Simulation summary

Hf(OiPr)4 adsorbed on dried amorphous SiO2, with strained, exposed Si and 1.4 free OH per nm², coverage 0.34 per nm², intact by rev-vdW-DF2//r2SCAN+rVV10 (remark: the same calculation in r2SCAN+rVV10 missed its lab check; one small patch, and a learned potential made the glass; counts from the monomer, though the vapour can be largely dimers; the surface is metastable, as it has a lower form; at best metastable, as a reacted form is lower in r2SCAN+rVV10) => adsorption energy (negative if bound) -3.10 eV